- SrCaTiO$_{4}$ (I4mm, tetragonal): RPBE (remark: doubtful) average electron effective mass 0.62 m0